Simulation summary

GeSi5 [C222], (001)-plane biaxial strain: +3% / rSCAN (remark: doubtful: the gap is so narrow that the bands may be inverted) / effective mass of electrons 0.27 m_e
MoFe4Au [F-43m] / r2SCAN+SOC (remark: doubtful: the result may owe much to the strain of another method's geometry) / magnetic moment 1.24 Bohr magnetons per atom
ZrW2AlC4 [C2/m] / GGA-PBEsol / formation enthalpy -0.17 eV/atom
NaTi2O4 [Fd-3m] / r²SCAN / mean density of states in a window of roughly ±0.4 eV centred on EF 0.334 states/eV per atom / energy per atom referenced to the Pnma structure 39.44 meV atom⁻¹
C6H10Cl4N4Sn [P-1] / HISS / calculated Eg^dir 2.783 eV
Fe2Co2Pd4As3P [Fmm2] / optB86b-vdW / calculated E_gap 0.00 eV
CaIn2SrCl6 [R3] / MS2 (remark: doubtful: it includes the strain energy of another functional's geometry) / formation enthalpy -1.85 eV/atom
NbMo7 [P4/mmm], +1.2% [100]/[001] shear strain / GGA-PBEsol / mean density of states in a window of roughly ±0.2 eV centred on EF 0.547 states/eV per atom / energy relative to the unstrained structure 0.721 meV atom⁻¹ / shear component of the stress tensor 1.226 GPa